Computed values

Crystal  Space group  Case  Functional  Remark  Transverse orbital magnetoresistance Δρ/ρ (averaged over three axes, with field times mean free path at 100 T nm) [%]  Transverse orbital magnetoresistance Δρ/ρ (averaged over three axes, with field times mean free path at 1000 T nm) [%]  Longitudinal orbital magnetoresistance Δρ/ρ (averaged over three axes, with field times mean free path at 100 T nm) [%]  Longitudinal orbital magnetoresistance Δρ/ρ (averaged over three axes, with field times mean free path at 1000 T nm) [%]
hexagonal La₃MgBi₅ intermetallic  P6₃/mcm, #193  geometry optimized at the r²SCAN level  HSE06 + Boltzmann transport with a constant mean free path  not checked against measurements; without dispersion, so weakly bound layers or chains may lie too far apart  6.3  92  2.6  27
tetragonal SrCd₂Ga₂ intermetallic  I4/mmm, #139  geometry optimized at the r²SCAN level  LAK + Boltzmann transport with a constant mean free path  not checked against measurements  0.83  28  0.28  9.0
LiIrB  Fddd  r2SCAN structure, axes a < b < c  HSE06 + Boltzmann transport with a constant mean free path  not checked against measurements  1.5  67  0.52  9.1
orthorhombic titanium iridium germanide (TiIrGe)  Pnma, #62  after r2SCAN structural relaxation, unit cell with b < a < c  HSE06 + Boltzmann transport with a constant mean free path  not checked against measurements  0.87  32  0.65  18
antifluorite Ir₂P  -  geometry optimized at the r²SCAN level  LAK + Boltzmann transport with a constant mean free path  not checked against measurements; the lattice has imaginary phonons at 295 K in one or more functionals  0.46  16  0.13  3.0
monoclinic scandium rhenium oxide (ScRe₂O₆)  P2₁/c, #14  r2SCAN-optimized geometry with lattice parameters b < c < a  r2SCAN with spin–orbit coupling + Boltzmann transport with a constant mean free path  not checked against measurements  1.2  50  0.57  17
orthorhombic iridium germanide (IrGe)  Pnma, #62  after r2SCAN structural relaxation, unit cell with b < a < c  PBEsol + Boltzmann transport with a constant mean free path  not checked against measurements  1.2  30  0.70  18